Calculated properties

BaPbSn2O6 in Amm2, (001) in-plane biaxial strain of +1%
functional: DFT (PBE)
lattice parameter a: 8.405 Å
unit-cell edge length b: 5.944 Å
unit-cell parameter c: 5.889 Å
mass per unit volume: 7.653 g/cm3
average distance from each atom to its closest neighbor: 2.197 Å
shortest Ba–neighbor distance in the first coordination shell: 2.898 Å

wurtzite aluminum antimonide, -1.5% [0001] uniaxial strain
functional: r2SCAN meta-GGA
lattice parameter a: 4.371 Å
unit-cell parameter c: 7.076 Å
mass per unit volume: 4.220 g/cm3
average distance from each atom to its closest neighbor: 2.664 Å
shortest Sb–neighbor distance in the first coordination shell: 2.664 Å
largest Sb–ligand distance in the first coordination shell: 2.671 Å
expt.: unstrained AlSb (F-43m): density = 4.26 g/cm³ (300 K)

HfTaC2 in R-3m, (0001) in-plane biaxial strain of -0.5%
functional: DFT (PBE)
lattice parameter a: 3.207 Å
unit-cell parameter c: 31.67 Å
mass per unit volume: 13.54 g/cm3
average distance from each atom to its closest neighbor: 2.263 Å
shortest Hf–neighbor distance in the first coordination shell: 2.290 Å
largest Hf–ligand distance in the first coordination shell: 2.312 Å
expt.: unstrained Ta0.5Hf0.5C (alloy, rock salt, Fm-3m): density = 13.6 g/cm³ (X-ray diffraction)

ScIn2GaO6 in R3, (0001) in-plane biaxial strain of -1%
functional: DFT (PBE)
lattice parameter a: 5.353 Å
unit-cell parameter c: 14.51 Å
mass per unit volume: 6.091 g/cm3
average distance from each atom to its closest neighbor: 2.061 Å
shortest In–neighbor distance in the first coordination shell: 2.118 Å
largest In–ligand distance in the first coordination shell: 2.315 Å

Cu7Zn in P2/m
functional: DFT (PBEsol)
lattice parameter a: 4.391 Å
unit-cell edge length b: 2.544 Å
unit-cell parameter c: 8.408 Å
mass per unit volume: 9.168 g/cm3
average distance from each atom to its closest neighbor: 2.521 Å
conventional unit cell angle β: 100.3 °

alpha-quartz silica, +1.2% [0001] uniaxial strain
functional: DFT (PBEsol)
lattice parameter a: 4.951 Å
unit-cell parameter c: 5.518 Å
mass per unit volume: 2.555 g/cm3
average distance from each atom to its closest neighbor: 1.621 Å
shortest Si–neighbor distance in the first coordination shell: 1.621 Å
largest Si–ligand distance in the first coordination shell: 1.625 Å
expt.: unstrained SiO2 (quartz (low), P3121): density = 2.66 g/cm³ (X-ray density); unstrained SiO2 (α quartz, P3121): a = 4.9, c = 5.39 Å (298 K)

Hf2ZrGeO8 in R3m
functional: DFT (PBEsol)
lattice parameter a: 3.526 Å
unit-cell parameter c: 34.37 Å
mass per unit volume: 8.736 g/cm3
average distance from each atom to its closest neighbor: 2.117 Å

LiCuO2 in C2/m, at 10 gigapascals
functional: DFT (PBEsol)
lattice parameter a: 5.411 Å
unit-cell edge length b: 2.680 Å
unit-cell parameter c: 5.316 Å
mass per unit volume: 5.075 g/cm3
average distance from each atom to its closest neighbor: 1.869 Å